Q: What does hybrid DFT (HSE06) give for Rb2PaNpO6 (space group P4/mmm, tetragonal)?
A: The calculated minimum vertical gap between the valence and conduction bands is 3.03 eV.

Q: What does hybrid DFT (HSE06) give for RbKCa2Sb2 (space group P4mm, tetragonal)?
A: The calculated minimum vertical gap between the valence and conduction bands is 2.32 eV, the calculated SOC-corrected band gap is 2.14 eV and the calculated minimum vertical band gap in the presence of SOC is 2.23 eV.

Task: estimate the r²SCAN+U result for Fe2Sn(PO4)3 (space group R-3c).
Answer: calculated minimum vertical gap between the valence and conduction bands 0.66 eV and calculated SOC-corrected band gap 0.46 eV

Q: What does DFT (r2SCAN) give for CsH3F4 (space group R-3c)?
A: The calculated minimum vertical gap between the valence and conduction bands is 8.17 eV.

Task: estimate the r²SCAN+rVV10 result for C7H3NF2 (space group P-1, triclinic).
Answer: calculated minimum vertical gap between the valence and conduction bands 3.78 eV

Task: estimate the hybrid DFT (HSE06) result for Na4SrF6 (space group R-3c).
Answer: calculated minimum vertical gap between the valence and conduction bands 6.86 eV and calculated SOC-corrected band gap 6.84 eV

Task: estimate the r²SCAN+rVV10 result for C12H10MnN4O10 (space group C2/c, monoclinic).
Answer: calculated minimum vertical gap between the valence and conduction bands 1.15 eV

Q: What does hybrid DFT (HSE06) give for Na3Ag2HP4O14 (space group P-1)?
A: The calculated minimum vertical gap between the valence and conduction bands is 2.42 eV.